Simulation summary

DFT (PBEsol) predicts that Pt substituting for Ru in RuIr in R-3m (1 in 16) has an a of 2.684 Å, a unit-cell parameter c of 13.20 Å, a ⟨dNN⟩ (dopant site, 12-fold coordination) of 2.709 Å and a volume change per atom of 0.331 %.